MACE-MPA-0 (machine-learned potential) gives Cu6ZnO8 (space group Fm-3m, #225) a mean atomic volume of 13 Å³/atom.